Computed values

1. tetragonal ZrY2As3 in I4/mmm: r²SCAN shear modulus 64.0 GPa, Young's modulus 157 GPa, Poisson ratio 0.22, density 5.94 g/cm³, hydrostatic bulk modulus 94.6 GPa, universal anisotropy index 0.67
2. cubic InV4Nb in F-43m: r²SCAN (remark: With all its spins parallel, the crystal lies 0.22 meV per spin above this order in r2SCAN, which is far less than in the model. So its spins don't follow the model, and none of these values can be relied on) Neel temperature 19 K, mean field temperature 43 K, Curie Weiss temperature -90 K, magnon bandwidth 100 meV, fastest magnon speed 36 km/s, slowest magnon speed 24 km/s
3. ScIr4Al3 in P4/mmm: r²SCAN states at the Fermi level 0.18 per eV per atom
4. IrPTe in Pbca: r²SCAN elastic constant (C11) 355 GPa, elastic constant (C12) 71.3 GPa, elastic constant (C13) 77.3 GPa, elastic constant (C22) 332 GPa, elastic constant (C23) 70.8 GPa, elastic constant (C33) 299 GPa
5. tetragonal NbK2CsO4 in I-42m: r²SCAN energy above hull 2 meV/atom, cohesive energy 4.91 eV/atom, density 3.55 g/cm³
6. Ba2MgPt2 in Ibam: r²SCAN permittivity at 633 nm (ε1) 4.2, permittivity at 633 nm (ε2) 10
7. tetragonal FrF2 in I4/mmm: r²SCAN hole mass (in the ab plane) 20 m_e, hole mass (along c) 7.7 m_e
8. tetragonal AlGaCu2Se4 in I-4: r²SCAN electrons per atom (filled shells, Se 4p) 4.7, band centre from the valence band top (filled shells, Se 4p) -3.87 eV
9. FeGa2Se3S in P1: HSE calculated least direct gap 2.81 eV
10. monoclinic Ga3V4Ti2C3 in C2/c: r²SCAN mean Bader charge (Ti) 1.50 e, mean Bader charge (V) 1.21 e, mean Bader charge (Ga) -0.75 e, mean Bader charge (C) -1.86 e
11. trigonal RhBiSrO6 in P-31c: r²SCAN states at the Fermi level 0.28 per eV per atom
12. monoclinic Zn3Ir2Sr2 in C2/m: r²SCAN plasma frequency 3.58 eV, rms Fermi velocity 4.81 ×10⁵ m/s, resistivity times mean free path 19.6 ×10⁻¹⁶ Ω m², lowest plasma frequency 2.48 eV, highest plasma frequency 4.46 eV, resistivity times mean free path along best axis 14.5 ×10⁻¹⁶ Ω m²